Simulation summary

## alpha-stannous oxide
r²SCAN+rVV10 results
thermal expansivity due to electrons: -0.7 ×10⁻⁶ K⁻¹